DFT results

SnAgPd$_6$ (P4/mmm)
functional: r²SCAN
bare intraband plasma frequency ħω_p: 5.15 eV
lowest of the three principal unscreened plasma energies: 4.97 eV
Q$_{LSP}$ (−ε′/ε″) at 633 nm: 0.41
solar-weighted absorptance of an optically thick sample: 34 %
T$_{vis}$ of a 10 nm film: 26 %
width of the hyperbolic region: 0.00 eV